Computed values

r²SCAN ΔSCF on r²SCAN+rVV10 geometries gives a surface Pt atom (bonded to H and 9 Pt, and to Si of the adsorbate; 0.2 Å above the adsorbate-free surface's top heavy atom; one of 2 alike) beside reacted SiH2Cl2 (split into Cl2Si (on Pt) and 2 × H (on Pt)) on bare Pt(111) (coverage 0.94 per nm²) (remark: its lab check passed, but had no case like this; other products may be lower) a core-level Pt 4f7/2 binding energy (from the Fermi level, calibrated to one measured line) of 71.72 eV, a core-level Pt 4f7/2 binding-energy shift (relative to the substrate's own line) of 0.66 eV, an initial-state part of the Pt 4f7/2 shift (relative to the substrate's own line) of 0.12 eV and a final-state (screening) part of the Pt 4f7/2 shift (relative to the substrate's own line) of 0.54 eV.